SiN(CH3)2 adsorbed on Mo(321) was studied in rev-vdW-DF2, where its shortest N–Mo bond length between adsorbate and surface equals 2.33 Å, its shortest Si–Mo bond length between adsorbate and surface equals 2.46 Å, its maximum C-N bond length within the adsorbate equals 1.48 Å and its intramolecular N–Si bond length of the adsorbed species equals 1.84 Å.
SiMe3(NEt2) adsorbed on bare β-Mo2N(001) (molecular adsorption, coverage 0.69 nm⁻²) was studied in r2SCAN+rVV10 (remark: the surface is metastable, as it has a lower form), where its shortest bond from adsorbate N to surface Mo equals 2.52 Å, its shortest bond from adsorbate H to surface Mo equals 2.12 Å, its largest Si-N bond length change, adsorbed minus free molecule equals 0.082 Å, its largest C-N bond length change, adsorbed minus free molecule equals 0.043 Å and its largest C-H bond length change, adsorbed minus free molecule equals 0.025 Å.